Crystal; Space group; Case; Method; Remark; Result
NbIrCo; No. 194; (112̄0) facet, 8.4 Å film; r2SCAN+rVV10; -; DOS within ~0.2 eV of E_F 0.832 states/eV per atom
BaScSn; No. 129; (100) facet, 12.4 Å film; r2SCAN+rVV10; -; DOS within ~0.2 eV of E_F 1.256 states/eV per atom
Hf2ZrCoCu2Al3; Amm2; (110) surface, 7.5 Å film; SOGGA; -; DOS within ~0.2 eV of E_F 0.935 states/eV per atom
BaSr2In3; -; (101) film, about 8 Å thick ({310} on the underlying cubic axes), with Ga for the outermost In; DFT-HSE06; -; DOS within ~0.2 eV of E_F 0.516 states/eV per atom
HfZrTa₂Si₂; No. 107; (100) facet, 9.5 Å film; rev-vdW-DF2; -; DOS within ~0.2 eV of E_F 0.882 states/eV per atom
TiMnIrZn; F-43m; (110) surface, 4.2 Å film; PBEsol+SOC; doubtful; "DOS within ~0.2 eV of E_F 0.897 states/eV per atom; maximum site-projected spin moment 3.469 Bohr magnetons; maximum absolute local orbital moment 0.066 Bohr magnetons"
TiNbCAs; P-3m1; (11-20) surface, 6.5 Å film; DFT-PBEsol; -; DOS within ~0.2 eV of E_F 0.467 states/eV per atom
Ti₄Ru₅Ge; No. 123; (101) facet, 11.9 Å film; DFT-HSE06; -; DOS within ~0.2 eV of E_F 0.216 states/eV per atom
MnBiO₄; -; slab cut parallel to the (110) plane, about 8 Å thick (on the ordered crystal's own axes), with S for the outermost O; DFT-PBEsol; -; "DOS within ~0.2 eV of E_F 0.252 states/eV per atom; spin polarization ratio near the Fermi energy 91.57 %; maximum site-projected spin moment 2.044 Bohr magnetons"
Ag₄Al₃; No. 71; (100) facet, 4.6 Å film; DFT-HSE06; doubtful; DOS within ~0.2 eV of E_F 0.366 states/eV per atom
Ti₄Ru₅Sn; No. 123; (110) facet, 8.7 Å film; HISS; -; DOS within ~0.2 eV of E_F 0.446 states/eV per atom
W₃RuIr₂; No. 123; (110) facet, 7.8 Å film; HISS; -; DOS within ~0.2 eV of E_F 0.659 states/eV per atom
FeIr₂Pt; -; slab cut parallel to the (100) plane, about 8 Å thick, with Ru for the outermost Fe; DFT-r2SCAN; doubtful; "DOS within ~0.2 eV of E_F 0.948 states/eV per atom; spin polarization ratio near the Fermi energy -11.42 %; maximum site-projected spin moment 3.197 Bohr magnetons"
Mg₄Pd₅Cu; No. 123; (101) facet, 12.3 Å film; DFT-r2SCAN; -; DOS within ~0.2 eV of E_F 0.303 states/eV per atom
Pb2TaRuO6; R-3; -; DFT-r2SCAN; -; "DOS within ~0.2 eV of E_F 0.334 states/eV per atom; spin polarization ratio near the Fermi energy -99.91 %; maximum site-projected spin moment 0.680 Bohr magnetons"
Ir₃Ni; -; slab cut parallel to the (100) plane, about 8 Å thick, with Ru for the outermost Ir; DFT-PBEsol; -; DOS within ~0.2 eV of E_F 1.702 states/eV per atom